DFT results

r²SCAN predicts that RbKNpF<sub>6</sub> (space group P-31c) has a formation energy of -3.6 eV/atom.

r²SCAN predicts that Ba2Cd3In (space group Cm) has a formation energy of -0.5 eV/atom.

r²SCAN predicts that La<sub>4</sub>CrGa<sub>12</sub> (space group Im-3m) has a formation energy of -0.5 eV/atom.

r²SCAN+rVV10 gives C<sub>17</sub>H<sub>15</sub>N<sub>2</sub>O<sub>3</sub>P (space group P-1) a formation energy of -0.2 eV/atom.

r²SCAN+rVV10 gives Rb2Hg2Bi (space group Immm) a formation energy of -0.4 eV/atom.

r²SCAN+rVV10 predicts that Na2UZr2Se6 (space group C2/m) has a formation energy of -1.6 eV/atom.

r²SCAN gives NbRh<sub>6</sub>In<sub>5</sub> (space group Cmmm) a formation energy of -0.5 eV/atom.

r²SCAN predicts that Nb<sub>2</sub>Co<sub>3</sub>Ni<sub>3</sub> (space group Pmmm) has a formation energy of -0.1 eV/atom.

r²SCAN+rVV10 gives Ag<sub>4</sub>Sn<sub>3</sub>Se<sub>8</sub> (space group R-3m) a formation energy of -0.3 eV/atom.

r²SCAN+rVV10 predicts that CsKGeSe<sub>2</sub>S (space group C2/m) has a formation energy of -1.1 eV/atom.

r²SCAN gives ScCuSi<sub>2</sub> (space group Cmcm) a formation energy of -0.5 eV/atom.

r²SCAN gives MoFe2Rh5 (space group I4/mmm) a formation energy of -0.2 eV/atom.

r²SCAN predicts that SrPdGa<sub>3</sub> (space group I4mm) has a formation energy of -0.6 eV/atom.

r²SCAN gives ZrNb<sub>5</sub>Mo<sub>6</sub> (space group Immm) a formation energy of -0.1 eV/atom.

r²SCAN gives Ni2Zn3 (space group P4/mmm) a formation energy of -0.2 eV/atom.

r²SCAN predicts that PtZn<sub>2</sub>Ga (space group P6<sub>3</sub>/mmc) has a formation energy of -0.5 eV/atom.

r²SCAN gives Ca<sub>4</sub>Th<sub>3</sub>UN<sub>8</sub> (space group R-3m) a formation energy of -1.6 eV/atom.

r²SCAN+U+rVV10 gives BaAgMnCl<sub>6</sub> (space group P-31c) a formation energy of -1.6 eV/atom.

r²SCAN predicts that Rb<sub>2</sub>NaLi<sub>2</sub>ReO<sub>6</sub> (space group C2/m) has a formation energy of -1.9 eV/atom.

r²SCAN predicts that Sc<sub>3</sub>Ni<sub>4</sub>Al<sub>2</sub> (space group C2/m) has a formation energy of -0.6 eV/atom.

r²SCAN+U predicts that CuCr(PO<sub>4</sub>)<sub>2</sub> (space group P2<sub>1</sub>/m) has a formation energy of -2.1 eV/atom.

r²SCAN gives La<sub>2</sub>Te<sub>4</sub>SO<sub>14</sub> (space group P-1) a formation energy of -1.9 eV/atom.

r²SCAN predicts that FeV<sub>3</sub>S<sub>6</sub> (space group P6<sub>3</sub>22) has a formation energy of -1.0 eV/atom.

r²SCAN predicts that Ag<sub>2</sub>S (space group P2<sub>1</sub>2<sub>1</sub>2<sub>1</sub>) has a formation energy of -0.1 eV/atom. When Ag2S (P21/c) is measured, the formation enthalpy is -32.6 kJ/mol.